DFT results

kyawthuite (BiSbO4) [C2/c], no spin; DFT-r2SCAN; formation energy per atom -1.52 eV/atom
monoclinic Hf1 S4 Sc2 [C2/m]; r²SCAN+rVV10; formation energy per atom -2.05 eV/atom
tetragonal In2 Pb1 Y1 [P4/mmm]; DFT-r2SCAN; formation energy per atom -0.46 eV/atom
tetragonal Mg3 Nb2 O8 [I41/a]; DFT-HSE06; formation energy per atom -2.78 eV/atom
Ba7BiNb4V4O24 [P1]; DFT-HSE06; formation energy per atom -2.85 eV/atom
NaCl·2H2O [P21/c]; r²SCAN+rVV10; formation energy per atom -1.33 eV/atom
monoclinic Mg4 O5 V1 [C2/m]; r²SCAN+U; formation energy per atom -2.86 eV/atom
trigonal Ga5 La3 O14 Sn1 [P321]; DFT-HSE06; formation energy per atom -2.50 eV/atom